At the RPBE//rev-vdW-DF2 level, AlF_ads + H_ads → Al_ads + HF_ads on the (0001) surface of ruthenium (remark: this method puts whole depositions too far uphill) shows a ΔE of reaction with adsorbates at infinite separation of 2.49 eV.